Ga3GeMn6Ru6 (space group R-3m, #166) by DFT (r2SCAN) → mean Bader basin volume V_Bader of Mn 10.9 Å³, mean Bader basin volume V_Bader of Ru 16.7 Å³, mean Bader basin volume V_Bader of Ga 12.2 Å³, mean Bader basin volume V_Bader of Ge 12.7 Å³
Br4CuHgTl (space group P2_1/m, #11) by r2SCAN+rVV10 → zz component of the Tl electric-field-gradient tensor in its principal axis system 6.76 ×10²¹ V/m², EFG asymmetry parameter η at the Tl site 0.56, zz component of the Cu electric-field-gradient tensor in its principal axis system 6.71 ×10²¹ V/m², EFG asymmetry parameter η at the Cu site 0.33, magnitude of e²qQ/h at the Cu site 35.7 MHz, highest zero-field quadrupole resonance frequency of the Cu nuclei 18.2 MHz